Formula; Space group; Case; Functional; Remark; Seebeck coefficient at 900 K (doping 1e+18 per cm³) [μV/K]; Seebeck coefficient at 900 K (doping 1e+19 per cm³) [μV/K]; Seebeck coefficient at 900 K (doping 1e+20 per cm³) [μV/K]; Seebeck coefficient at 900 K (doping 1e+21 per cm³) [μV/K]
trigonal ZnRe2O8; P-3m1; electrons in the conduction band; HSE06 with spin–orbit coupling; -; -846; -647; -449; -250
sulvanite Cu3NbTe4; P-43m; holes; r2SCAN with spin–orbit coupling; The undoped crystal's own electrons and holes change the coefficient by 10 μV/K or more up to 10¹⁸ per cm³ at 900 K, and the second set's often at heavier doping and lower temperature too. Those values hang on the gap, and on giving electrons and holes the same relaxation time. r2SCAN usually makes a gap too narrow. HSE06 gives these bands a gap of 1.41 eV; 535; 441; 255; 118